First-principles data

| compound | space group | system | method | remark | result |
|---|---|---|---|---|---|
| TiNbAlC | P63mc | (11-20) surface, 7.7 Å film | r2SCAN | - | DOS near EF (about ±0.2 eV) 0.565 states/eV per atom |
| ordered CdSe₀.₅Te₀.₅ | P4/nmm, no. 129 | (100) surface, film 6.3 angstroms in thickness | WC | doubtful | DOS near EF (about ±0.2 eV) 0.382 states/eV per atom |
| iron | Fm3̄m, no. 225 | (001) surface, film 20.5 angstroms in thickness | PBEsol | doubtful | DOS near EF (about ±0.2 eV) 1.828 states/eV per atom |
| MoRu | P6̄m2, no. 187 | (112̄0) surface, film 5.5 angstroms in thickness | PBEsol | - | DOS near EF (about ±0.2 eV) 1.176 states/eV per atom |
| TiVO₄ | Cmmm, no. 65 | (010) surface, film 9.8 angstroms in thickness | PBEsol | - | DOS near EF (about ±0.2 eV) 0.348 states/eV per atom; electron spin polarization in an energy window around EF 99.15 %; largest local spin magnetic moment μ_spin 0.995 μ_B |
| CuZr₂ | - | thin (001)-oriented layer, thickness ~11 Å, Hf replacing the outermost Zr atoms | PBEsol | - | DOS near EF (about ±0.2 eV) 1.337 states/eV per atom; electron spin polarization in an energy window around EF -1.02 %; largest local spin magnetic moment μ_spin 0.378 μ_B |
| rock-salt ZrN | Fm-3m | (001) surface, 11.5 Å film | LDA | - | DOS near EF (about ±0.2 eV) 0.352 states/eV per atom |
| NaAlGe | P4/nmm, no. 129 | - | PBE | - | DOS near EF (about ±0.2 eV) 0.147 states/eV per atom |
| monoclinic cobalt monogermanide | - | (100) surface, film 17.1 angstroms in thickness | r2SCAN | - | DOS near EF (about ±0.2 eV) 0.591 states/eV per atom |
| α-molybdenum disilicide | - | (001) surface, film 15.7 angstroms in thickness | PBEsol | doubtful | DOS near EF (about ±0.2 eV) 0.258 states/eV per atom |
| NiMn | R3̄m, no. 166 | - | r2SCAN | doubtful | DOS near EF (about ±0.2 eV) 1.535 states/eV per atom; avg. Fermi velocity vF 2.967 10⁵ m/s |
| Mn₂RuPtP₂ | Pmn2₁, no. 31 | (100) surface, film 5.4 angstroms in thickness | r2SCAN | - | DOS near EF (about ±0.2 eV) 0.562 states/eV per atom; electron spin polarization in an energy window around EF -1.89 %; largest local spin magnetic moment μ_spin 3.699 μ_B |